DFT results

At the r2SCAN level, K2LaNb5O15 (space group P4/mbm) shows an electron mass (in the ab plane) of 2.9 m_e and an electron mass (along c) of 0.47 m_e.
According to r2SCAN, Ca(AsF3)(AsF6)2 (space group P212121) has an electron mass (along a) of 1.8 m_e, an electron mass (along b) of 4.9 m_e and an electron mass (along c) of 5.1 m_e.
According to r2SCAN, V2GaN (space group R-3m) has a plasma frequency of 3.07 eV, a rms Fermi velocity of 2.60 ×10⁵ m/s, a resistivity times mean free path of 14.7 ×10⁻¹⁶ Ω m², a lowest plasma frequency of 1.49 eV, a highest plasma frequency of 3.61 eV and a resistivity times mean free path along best axis of 10.8 ×10⁻¹⁶ Ω m².
At the r2SCAN level, TiVCAs (space group P63mc) shows a mean Bader charge (Ti) of 1.57 e, a mean Bader charge (V) of 1.36 e, a mean Bader charge (C) of -1.89 e and a mean Bader charge (As) of -1.05 e.
At the r2SCAN shifted to the HSE06 gap level, Gd2Ge2O7 (space group Fd-3m) shows an onset of direct absorption at 10 per μm of 5.80 eV, a direct absorption at 589 nm of 0.00 per μm and an efficiency of an ideal solar cell 0.5 μm thick by direct absorption of 0.0 %.
At the r2SCAN level, LaNi2Zn10 (space group Fmmm) shows an elastic constant (C11) of 181 GPa, an elastic constant (C12) of 63.3 GPa, an elastic constant (C13) of 58.7 GPa, an elastic constant (C22) of 156 GPa, an elastic constant (C23) of 79.2 GPa and an elastic constant (C33) of 137 GPa.
At the r2SCAN level, LaMg2Cu (space group Cmcm) shows a plasma frequency of 3.39 eV, a rms Fermi velocity of 4.47 ×10⁵ m/s, a resistivity times mean free path of 20.0 ×10⁻¹⁶ Ω m², a lowest plasma frequency of 3.10 eV, a highest plasma frequency of 3.70 eV and a resistivity times mean free path along best axis of 17.3 ×10⁻¹⁶ Ω m².
According to r2SCAN+rVV10, Na2TlGaBr4 (space group P2/m) has a distance to the next valence band of 0.43 eV.